crystal	symmetry	functional	remark	energy of mixing from InGa3PSb3 and InGa3AsSb3 in the Amm2 structure [meV/atom]
Ga6In2AsPSb6	Imm2, orthorhombic	B3PW91	doubtful: it includes the strain energy of another functional's geometry	0.404